1. bare β-Ga2O3(010), reaction Ga* + NbCl5(g) → [1 Nb in Ga's place, with 2 Cl adsorbed]* + GaCl3(g) at a top Ga atom (originally bonded to 3 O), 1.37 nm² cell: HSE06-D3(BJ)//r²SCAN+rVV10 (remark: not checked against measurements; the surface is metastable, as it has a lower form) ΔE of the conversion reaction -4.80 eV